* F-covered bixbyite In2O3(111) with 3.4 F atoms per nm², ligand transfer F* + Sn(acac)2 → acac* + SnF(acac), which hands acac to a top In atom (originally bonded to 3 O and 3 F), 1.78 nm² surface cell: HSE06-D3(BJ)//r²SCAN+rVV10 (remark: r2SCAN+rVV10 missed its lab check on barriers; a higher saddle may lie on the way; a lower path may exist; the barrier may be largely the molecule's release from another site; the reagent may bind far more strongly at the surface's O) energy barrier from the adsorbed state 0.93 eV